DFT (r2SCAN) gives β-NaFeO2-type ZnGeN2 (temperature: 300) a lattice contribution to the c-axis thermal conductivity at 300 K from Boltzmann transport theory at the r2SCAN level of 65.15 W/m-K and a κL(isotopically pure)/κL(natural) − 1 (r2SCAN, 300 K) of 8.0 %.
DFT (r2SCAN) gives perovskite WLaN3 (temperature: 300) a lattice contribution to the c-axis thermal conductivity at 300 K from Boltzmann transport theory at the r2SCAN level of 6.86 W/m-K.
DFT (r2SCAN) gives Lu6TeO12 [R-3, No. 148] (temperature: 300) a lattice contribution to the c-axis thermal conductivity at 300 K from Boltzmann transport theory at the r2SCAN level of 6.38 W/m-K.
DFT (r2SCAN) predicts that In2P3N7 [P-421m, No. 113] (temperature: 300) has a lattice contribution to the c-axis thermal conductivity at 300 K from Boltzmann transport theory at the r2SCAN level of 1.49 W/m-K.
DFT (r2SCAN) predicts that Ga2AuCuTe4 [Pc, No. 7] (temperature: 300) has a lattice contribution to the c-axis thermal conductivity at 300 K from Boltzmann transport theory at the r2SCAN level of 1.33 W/m-K.
DFT (r2SCAN) gives Rb4Si5O12 [P42/n, No. 86] (temperature: 300) a lattice contribution to the c-axis thermal conductivity at 300 K from Boltzmann transport theory at the r2SCAN level of 2.74 W/m-K.
DFT (r2SCAN) gives ScSe2 [C2/m, No. 12] (temperature: 300) a lattice contribution to the c-axis thermal conductivity at 300 K from Boltzmann transport theory at the r2SCAN level of 5.36 W/m-K and a κL(isotopically pure)/κL(natural) − 1 (r2SCAN, 300 K) of 1.5 %.
DFT (r2SCAN) predicts that Be2Ge3O8 [Pmn21, No. 31] (temperature: 300) has a lattice contribution to the c-axis thermal conductivity at 300 K from Boltzmann transport theory at the r2SCAN level of 15.80 W/m-K.
DFT (r2SCAN) gives NaCl-type BaPo (temperature: 300) a lattice contribution to the c-axis thermal conductivity at 300 K from Boltzmann transport theory at the r2SCAN level of 5.59 W/m-K.
r2SCAN+rVV10 gives MoSCl [F-43m, No. 216] (temperature: 300) a lattice contribution to the c-axis thermal conductivity at 300 K from Boltzmann transport theory at the r2SCAN level of 7.98 W/m-K and a κL enhancement of the isotopically pure crystal over natural abundance at 300 K in r2SCAN with van der Waals interactions of 3.8 %.
DFT (r2SCAN) gives ordered InAs0.5P0.5 [I-42d, No. 122] (temperature: 300) a lattice contribution to the c-axis thermal conductivity at 300 K from Boltzmann transport theory at the r2SCAN level of 38.42 W/m-K.
r2SCAN+rVV10 gives SnAlAuTe4 [I-4, No. 82] (temperature: 300) a lattice contribution to the c-axis thermal conductivity at 300 K from Boltzmann transport theory at the r2SCAN level of 0.76 W/m-K.
r2SCAN+rVV10 predicts that TlInSe2 [R-3m] (temperature: 300) has a lattice contribution to the c-axis thermal conductivity at 300 K from Boltzmann transport theory at the r2SCAN level of 0.82 W/m-K.
DFT (r2SCAN) gives ordered Zr0.5Ti0.5RuIrAl [P-4m2, No. 115] (temperature: 300) a lattice contribution to the c-axis thermal conductivity at 300 K from Boltzmann transport theory at the r2SCAN level of 14.82 W/m-K.
DFT (r2SCAN) predicts that Pd2SeI2 [P41212, No. 92] (temperature: 300) has a lattice contribution to the c-axis thermal conductivity at 300 K from Boltzmann transport theory at the r2SCAN level of 0.72 W/m-K.
DFT (r2SCAN) predicts that chalcopyrite BeGeAs2 (temperature: 300) has a lattice contribution to the c-axis thermal conductivity at 300 K from Boltzmann transport theory at the r2SCAN level of 45.24 W/m-K and a κL(isotopically pure)/κL(natural) − 1 (r2SCAN, 300 K) of 5.9 %.